crystal & case & functional & remark & solution energy (taking up hexagonal Nd2O3 and giving off monoclinic HfO2) [eV per Nd] \\
\hline
free-standing HfO₂ slab (parent phase: monoclinic P21/c, orientation: (1̄11), cation layers: 6) & no surface passivation, Nd incorporated on Hf sites of the second cation layer from the top, 2 per 44 Å² cell along with 1 oxygen vacancy & one-shot HSE06 on r2SCAN+rVV10 orbitals and geometries & not checked against measurements & 0.515 \\